Calculated properties

| Compound | Case | Theory | Remark | Shortest bond length W-Cl [Å] | Longest bond length W-Cl [Å] | Bond length W-Co (to the surface) [Å] | Bond length W-Si (to the surface) [Å] | Height above the adsorbate-free surface's top heavy atom [Å] |
|---|---|---|---|---|---|---|---|---|
| uncovered (111) face of CoSi2 with a terminal silicon–cobalt–silicon trilayer | W atom (bonded to 5 Cl, and to Co and 2 Si of the surface) of intact adsorbed WCl5, areal coverage of 0.91 per square nanometer | r2SCAN+rVV10 | may be in another magnetic state; at best metastable, as a reacted form is lower | 2.30 | 2.58 | 2.44 | 2.87 | 2.0 |